rev-vdW-DF2//r²SCAN+rVV10 predicts that tetrakis(dimethylamido)hafnium adsorbed on a full inhibitor layer of 1,2,4-triazole (bound by triazole + OH* → C2H2N3* + H2O; 3.4 per nm²), less one molecule per cell, on amorphous SiO2 with 4.1 OH per nm² (1.45 nm² cell) (remark: not checked against measurements; one patch of a glass that a learned potential made; the slab has a lower form) has a molecular E_ads, negative for exothermic adsorption of -0.96 eV. harmonic transition-state theory on r²SCAN+rVV10//rev-vdW-DF2 predicts that *MoF₆ → *MoF₅ + *F on Mo(110) predosed with zinc to 14.3 atoms nm⁻² (simulation cell of 1.12 nm² in the surface plane) (remark: the same calculation in rev-vdW-DF2 missed its lab check on clean surfaces' barriers; DFT didn't follow the whole path; may be too fast, as any rise to the separated fragments isn't counted) has a log10 of the forward rate constant in s⁻¹ at 200 °C of 3.5, a log10 of the forward rate constant in s⁻¹ at 300 °C of 5.0, a log10 of the forward rate constant in s⁻¹ at 400 °C of 6.0 and a log10 γ at 300 °C, γ = reaction probability per gas-surface collision of 0.0. r²SCAN+rVV10 on rescaled PBEsol geometries predicts that the open ledge with line direction [112̄] on the (111)-oriented surface of cubic Ir (iridium) in Fm3̄m, cubic (unreconstructed, monatomic step, from vicinal (354), terrace width 10.8 Å) (remark: such dipoles came out smaller than the few measured ones) has a step-edge dipole p_step per unit cell along the step (positive if the work function drops) of 0.374 D. LAK on r²SCAN+rVV10 geometries predicts that 2H-phase MoSe₂ (P63/mmc) with 2.08% P-for-Se substitution (dopant concentration 6.7×10²⁰ cm⁻³) (layered crystal in bulk form, neutral dopant superlattice, r2SCAN+rVV10 cell parameters of the undoped host, SOC excluded) (remark: the same calculation in HSE06 missed its lab check) has a hole optical effective mass along c from the rigid bands of the pristine host at equal carrier density of 1.26 mₑ and a m_opt,⊥c of the pristine host under rigid-band hole doping to the same carrier concentration of 0.896 mₑ. r²SCAN+rVV10 predicts that the band of the N-H stretch of weakly hydrogen-bonded NH bonded to two Si (one mode per cell) at the reacting site after the step N-H* + Si(nPr)Cl3 → N-Si(nPr)Cl2* + HCl on β-Si₃N₄(0001) covered with NH₂ (6.0 nm⁻²) and NH (6.0 nm⁻²) (lateral cell size 1.5 nm²) (remark: such values missed their lab check in r2SCAN+rVV10; the product may have lower forms; rough for a hydrogen-bonded group) has an anharmonic frequency (Morse estimate) of 3298 cm^-1. LAK on r²SCAN geometries gives an O vacancy (charge +1; the missing O was bonded to 1 In, 1 Ga and 1 Zn; nearest metals Zn at 1.9 Å, In at 2.1 Å, Ga at 2.1 Å, Ga at 3.1 Å and Zn at 3.7 Å) in low-density a-InGaZnO₄ model with ρ = 4.75 g·cm⁻³ (remark: not checked against measurements; a learned potential made the glass; this form is never the stable one in HSE06) a standard deviation σ of the entire In, Ga and H hyperfine pattern in ESR of 487.0 mT, a square root of the second central moment of the full EPR spectrum due to In, Ga and H hyperfine interactions without the nucleus contributing most of 5.7 mT and a participation ratio (PR) of the spin density as a fraction of a roughly 170-atom cell of 0.033. HSE06 gives the N dopant at the O site of amorphous In-Ga-O with cation ratio In:Ga = 2:1 (O site, d(O–In) = 2.08, 2.14, 2.15, 2.40 Å in the pristine structure) (remark: a learned potential made the glass; not checked against measurements, and a related check on crystals missed; one site in one model) an O vacancy filling energy relative to ½N₂ (q = 0 empty, q = -1 filled, E_F at the CBM, negative if exothermic) of 0.88 eV and an O vacancy filling energy relative to ½N₂ (q = +2 empty, q = -1 filled, E_F at the CBM, negative if exothermic) of 1.21 eV. rev-vdW-DF2 predicts that the surface reaction NH₂(a) → NH(a) + H(a) on the Si termination of TiSi(210) (unit cell axes b < c < a) has a breaking N-H bond distance at the TS of 1.41 angstrom, an abs(ν_imag) at the TS, rigid slab of 1271 cm^-1, a q_ads(TS), net Bader charge of -1.20 e and a zero-point vibrational energy correction to the forward reaction barrier of -0.18 eV.